formula & symmetry & case & method & remark & result \\
\hline
Ta-Au-Cu compound TaAu2Cu & P4mm & (110) surface, 4.1 Å film & DFT-r2SCAN & - & N(E) within ~0.2 eV of E_F 0.726 states/eV per atom \\
MgNi2In4 & R-3m & (10-11) surface, 7.4 Å film & DFT-r2SCAN & - & workfunction 4.10 eV \\
TiNi3Al4 & I4/mmm & (100) surface, 7.7 Å film & DFT-r2SCAN & - & total magnetic moment per atom 0.26 μ_B/atom \\
Ti2InN & R-3m & (11-20) surface, 7.7 Å film & DFT-r2SCAN & - & workfunction 3.68 eV \\
HgCd3S2Te2 & Amm2 & Ag substituting for Cd (site 1 of 2), 1 in 12 & DFT-HSE06 & - & theoretical energy gap between occupied and unoccupied states 0.000 eV \\
Cu3CoMo4Nb4Ti4 & P-43m & - & DFT-r2SCAN & - & total magnetic moment per atom 0.09 μ_B/atom \\
Ba3Al5 & P63/mmc & In substituting for Al (3-fold site), 1 in 20 & DFT-r2SCAN & - & N(E) within ~0.4 eV of E_F 0.427 states/eV per atom \\
Pd-Au-Zn compound Pd3AuZn4 & P4/mmm & (110) surface, 10.2 Å film & DFT-PBEsol & doubtful & N(E) within ~0.2 eV of E_F 0.323 states/eV per atom \\
Ir-In compound IrIn3 & Pnma & (110) surface, 13.9 Å film & DFT-HSE06 & - & N(E) within ~0.2 eV of E_F 0.284 states/eV per atom \\
Cr3Si-type RhNb3 & - & - & HSE12s & - & N(E) within ~0.4 eV of E_F 0.546 states/eV per atom \\
Sc3Ru3Ge2Si & P-62m & neutral Sc-on-Ru antisite, 27-atom cell, from the pure elements & SevenNet-0 (machine-learned potential) & - & defect formation enthalpy ΔH_f 0.81 eV \\
ZnCaTeO5 & C2/c & (110) surface, 10.1 Å film & MACE-MPA-0 (machine-learned potential) & - & surface energy σ 0.64 J m-2 \\